Simulation summary

formula; symmetry; case; method; remark; ionization potential [eV]
Ag2HfBr6; R-3; (0001) surface; r²SCAN+D4; -; 6.6
RbMgCl3; P63/mmc; (10-10) surface; r²SCAN+rVV10; -; 6.8
monoclinic MoLuO₄(010) surface; C2/c; -; r2SCAN meta-GGA; -; 4.7
orthorhombic Ag₂CaTe₂(011) surface; Pnma; -; r²SCAN+rVV10; -; 4.4
tetragonal MgLi₂F₄(100) surface; P4₁22; -; r2SCAN meta-GGA; -; 7.9
Ag2CdSnSe2S2; C2; (100) surface; r²SCAN+rVV10; -; 5.4
Sr2(CN2)F2; P-3m1; (01-11) surface; r²SCAN+rVV10; -; 4.8
CaGaAlSe4; Ama2; (110) surface; r²SCAN+rVV10; -; 6.5
AgBiOS; P4/nmm; (102) surface; r²SCAN+rVV10; -; 4.6
Ho3TaO7; C2221; (011) surface; r2SCAN meta-GGA; 4f levels left out; 6.5
monoclinic AlScMgO₄(001) surface; P2/m; -; r2SCAN meta-GGA; -; 6.9
tetragonal Ag₅LaF₈(110) surface; I4̄m2; -; r2SCAN meta-GGA; -; 6.2
rhombohedral AlCdAsTe(112̄0) surface; R3m; -; r2SCAN meta-GGA; -; 5.3
rhombohedral ZnCd₄Te₅(112̄0) surface; R3m; -; r²SCAN+rVV10; -; 5.5
Mg2SiO4; Fd-3m; (100) surface; r2SCAN meta-GGA; -; 7.7
monoclinic SrLi₂I₄(100) surface; C2/m; -; r²SCAN+rVV10; -; 7.0
CuAu-ordered AlInAs₂(112) surface; -; -; r2SCAN meta-GGA; -; 5.4
trigonal SnGaSrH(112̄0) surface; P3m1; -; r²SCAN+rVV10; -; 4.0
monoclinic Al₂ZnSe₂S₂(100) surface; C2; -; r2SCAN meta-GGA; -; 6.2
hexagonal cesium magnesium bromide(101̄0) surface; P6₃/mmc; -; r²SCAN+rVV10; -; 6.0
orthorhombic Sr2Si; Pnma; (001) surface; r²SCAN+rVV10; -; 2.5
tetragonal In₂AsP(110) surface; I4̄2d; -; r²SCAN+rVV10; -; 5.3
orthorhombic CdNdCsTe₃(010) surface; Cmcm; -; r²SCAN+rVV10; 4f levels left out; 3.1
MgMoTeO6; P21212; (001) surface; r²SCAN+rVV10; -; 8.2